{"formula": "bare W(110)", "case": "tris(tert-butoxy)(hydroxy)silane adsorbed on a full inhibitor layer of butanethiol (bound by BuSH → C4H9S* + ½ H2; 6.1 per nm²), 1.48 nm² cell", "xc": "r2SCAN+rVV10", "remark": "not checked against measurements", "non-dissociative adsorption energy (negative if bound) [eV]": -0.63}
{"formula": "pristine (100) surface of TiN", "case": "MoO2Cl2 adsorbed on a full inhibitor layer of iodoethane (bound by EtI → C2H5* + I*; 1.7 per nm²), less one molecule per cell,, surface cell area 1.78 nm²", "xc": "rev-vdW-DF2//r2SCAN+rVV10", "remark": "not checked against measurements; its electronic state is in doubt; the inhibitors move aside, over an unknown barrier", "non-dissociative adsorption energy (negative if bound) [eV]": -3.87}
{"formula": "methylated a-SiO2 slab modeling SiOCH, bearing 2.8 Si-CH3 groups and 1.4 OH groups per nm²", "case": "N2H4 adsorbed on a full inhibitor layer of acetic acid (bound by AcOH + OH* → C2H3O2* + H2O; 0.7 per nm²), surface cell area 1.45 nm²", "xc": "rev-vdW-DF2//r2SCAN+rVV10", "remark": "r2SCAN+rVV10 missed its lab check on layers' densities and losses; one patch of a glass that a learned potential made; the slab may have a lower form", "non-dissociative adsorption energy (negative if bound) [eV]": -0.54}
{"formula": "amorphous HfO2 with 6.7 OH/nm²", "case": "tris(cyclopentadienyl)lanthanum adsorbed on a full inhibitor layer of butanethiol (bound by BuSH + OH* → C4H9S* + H2O; 3.3 per nm²), surface cell area 1.19 nm²", "xc": "optB88-vdW//r2SCAN+rVV10", "remark": "not checked against measurements; includes a rearrangement of the surface; one patch of a glass that a learned potential made", "non-dissociative adsorption energy (negative if bound) [eV]": -1.36}